formula & space group & system & theory & ΔEf [eV] \\
\hline
BiSb3Te6 & Cm & neutral Sb vacancy (site 2 of 3), 30-atom cell, from the pure elements & PET-OMAD-S+D3(BJ) (machine-learned potential) & 1.28 \\